Simulation summary

With DFT-PBEsol, we obtain for Co1 Pd2 Pt1 Si5 (#156) a formation energy of -0.37 eV per atom.
Calculations on Au1 Si1 (#194) with DFT-HSE06 yield a bulk modulus of 114 GPa.